Simulation summary

| Formula | Space group | Method | Remark | Magnitude of the Seebeck coefficient at a hole concentration of 10¹⁸ cm⁻³ in that model [μV/K] |
|---|---|---|---|---|
| CdGaAsS | R3m, No. 160 | PBEsol, with HSE06's band energies | not converged | 330 |